First-principles data

| compound | space group | method | result |
|---|---|---|---|
| triclinic EuHP4O12 | #2 | HSE06 | calculated band-gap energy 3.83 eV |
| clinosafflorite (CoAs2) | - | r2SCAN | EFG Vzz (Co) -3.50 ×10²¹ V/m²; Co-site field-gradient asymmetry parameter 0.86; magnitude of CQ(Co) 35.6 MHz; highest nuclear quadrupole resonance frequency of cobalt 7.02 MHz |
| monoclinic KTmSiS4 | #4 | r2SCAN | volume 24.4 A^3/atom |
| cubic TiIr intermetallic | #221 | r2SCAN | Fermi-level density of states g(EF) in the presence of SOC 1.03 per eV per atom; cohesive energy including spin-orbit coupling 6.35 eV atom⁻¹ |
| rhombohedral BaNiF6 (barium nickel fluoride) | #166 | r2SCAN+U | modulus of rigidity 21.0 GPa; Young's modulus 55.6 GPa; Poisson's ratio 0.32; calculated density 4.71 g/cm3; modulus of hydrostatic compression 51.7 GPa; universal anisotropy factor AU 1.4 |
| orthorhombic Cu8AlSi2 (copper aluminum silicide) | #71 | r2SCAN | 3d orbital population per Cu atom (occupied states) 9.7; occupied Cu 3d band centre relative to EF -3.68 eV; 3p orbital population per Al atom (occupied states) 2.9; occupied Al 3p band centre relative to EF -3.83 eV; 3p orbital population per Si atom (occupied states) 3.5; occupied Si 3p band centre relative to EF -4.41 eV |
| MgCrP2O7 | P21/c | r2SCAN+U | hole effective mass along [101] 7.6 m_e; effective hole mass parallel to b 35 m_e |
| Sc3TeS | P21/m | r2SCAN | absorption cross section per unit volume of a small sphere in water from 400 to 700 nm 24 μm²/μm³; absorption cross section per unit volume of a small sphere in water from 700 to 1350 nm 7.4 μm²/μm³ |